Computed values

MgZn₅S₂Se₂Te₂ (P1)
functional: r2SCAN
mean electron mass: 0.15 electron masses

CdSb2 (P43212)
functional: HSE12+SOC
mean electron mass: 0.13 electron masses

SrGaInS₄ (P4/nbm)
functional: r2SCAN+D3(BJ)-ATM+SOC
mean electron mass: 0.42 electron masses

Mg₂GeO₄ (Cmc2₁)
functional: r2SCAN+D3(BJ)
mean electron mass: 0.35 electron masses

Mg₄MnSe₂Te₃ (Imm2)
functional: PBEsol
remark: not the ground state
mean electron mass: 3.28 electron masses

CaFeOS (Cmc2₁)
functional: r2SCAN+rVV10
mean electron mass: 1.06 electron masses

NaScS₂ (P-3m1)
functional: PBEsol
mean electron mass: 0.88 electron masses

ordered W₀.₅Mo₀.₅Se₁.₂₅Te₀.₇₅ (P3m1)
functional: revTPSS
mean electron mass: 0.77 electron masses

KMg4PAs2 (P4/mmm)
functional: r2SCAN
mean electron mass: 0.40 electron masses

CsRbPdH2 (R3m)
functional: N12
mean electron mass: 0.81 electron masses

ordered Mg₀.₅Cd₀.₂₅Zn₀.₂₅Se₀.₅S₀.₅ (Cm)
functional: vdW-DF-C09
mean electron mass: 0.17 electron masses

Na₂SrSiO₄ (I-42m)
functional: HISS
mean electron mass: 0.46 electron masses

SrCaTe6 (P-4)
functional: LDA
mean electron mass: 0.16 electron masses

Sn₃SSe₅ (P3m1)
functional: LDA
mean electron mass: 0.31 electron masses

Cd3ZnTe4 (R3m)
functional: r2SCAN
mean electron mass: 0.10 electron masses

BeMg₃Se₄ (I-42m)
functional: TASK
mean electron mass: 0.40 electron masses

ordered GaP₀.₂Sb₀.₈ (Cm)
functional: HSE06
mean electron mass: 0.05 electron masses

Al₆P₂As₃Sb (P-4m2)
functional: HSE06
remark: doubtful
mean electron mass: 0.32 electron masses

RbAsTe₂ (R3m)
functional: AK13
mean electron mass: 0.23 electron masses

AlInSi₂O₇ (C2)
functional: AM05
mean electron mass: 0.45 electron masses

Tl2CaGeS4 (I-42m)
functional: r2SCAN+SOC
mean electron mass: 0.55 electron masses

CsKTeBr₄I₂ (I-4m2)
functional: optPBE-vdW
mean electron mass: 0.36 electron masses

Ga₂AlBN₄ (P3m1)
functional: r2SCAN+SOC
mean electron mass: 0.30 electron masses

Ba₃Hf₂PbO₉ (P-3m1)
functional: PBEsol
mean electron mass: 0.55 electron masses

ordered Ba₁.₅Sr₁.₅OSe₂ (C2)
functional: PBEsol
mean electron mass: 0.58 electron masses

HfPtS2Se2 (Cm)
functional: rev-vdW-DF2
remark: doubtful: the cells may differ in a second way, such as a distortion that only some of them made, so their differences needn't come from the stated change
mean electron mass: 0.52 electron masses

K₂GeH₆ (P-3m1)
functional: rMS-RPBEl
mean electron mass: 0.45 electron masses

MgCd₂Zn₃Te₆ (Cm)
functional: PBEsol
mean electron mass: 0.09 electron masses

Sc₂H₂IBr₃ (P3m1)
functional: r2SCAN
mean electron mass: 1.60 electron masses

Cu₂InBSe₄ (I-4)
functional: WC
mean electron mass: 0.07 electron masses

ordered Mg₀.₂₅Zn₀.₇₅S₀.₅Se₀.₂₅Te₀.₂₅ (Pm)
functional: PBEsol
mean electron mass: 0.13 electron masses

Rb₂LaBiTe₄ (P2/m)
functional: mTASK
mean electron mass: 0.36 electron masses